Calculated properties

crystal	space group	theory	formation energy [eV/atom]	measured
VCoP2	Pmc21	r2SCAN	-0.66	-
PtAu8	I4/mmm	r2SCAN	0.02	-
Hf2ZnC	R-3m	r2SCAN	-0.65	-
lanthanum nickel manganite	C2/m	r2SCAN+U	-2.84	-
Au3InGa7	R-3c	r2SCAN	-0.11	-
La2TiPdAs2O2	P-4m2	r2SCAN	-2.28	-
Ca2Ag4Zn5	Fmmm	r2SCAN	-0.21	-
Ca2LaZn2	Cmcm	r2SCAN	-0.19	-
V7O13	P1	r2SCAN+U	-2.48	V7O13 (P-1): formation enthalpy = -4811.5 kJ/mol (298 K)
MgAl5S8	F-43m	r2SCAN	-1.22	-
CoSe2	P-3m1	r2SCAN+rVV10	-0.31	CoSe2 (phase not stated): formation enthalpy = -105.5 kJ/mol, or -0.36448 eV/atom (298 K)
NaPb2IO6	Fm-3m	r2SCAN	-1.04	-
La7Pd17P12	C2/m	r2SCAN	-1.08	-
TlBa2PuO6	C2/m	r2SCAN+U	-2.54	-
Co2(PO4)Cl	C2/c	r2SCAN+U	-1.86	-
C6H4N3Cl	P-1	r2SCAN+rVV10	0.04	-